First-principles data

PBEsol gives V4CrMo (space group Cmmm) a lowest optical phonon at the zone centre (negative if imaginary) of 165.4 cm⁻¹.
r2SCAN gives In5BP5Sb (space group Pmm2) a density of 4.886 g/cm³, a mean distance to the nearest neighbour of 2.475 Å, a lattice constant a of 4.009 Å, a lattice constant b of 4.089 Å, a lattice constant c of 17.86 Å and a mean distance from the B site to its 4 nearest neighbours of 2.236 Å.